DFT results

The point defect C(i) in AuAl2 (Fm-3m, #225) (ground-state configuration, C adjacent to 4 Al and 1 Au) was studied in r²SCAN, where its energy quantum of the softest of the three localised carbon vibrations with the host held fixed equals 64 meV, its C vibrational energy ħω (middle of three modes, frozen host lattice) equals 67 meV and its vibrational quantum hν of C in a rigid host (stiffest of three modes) equals 67 meV.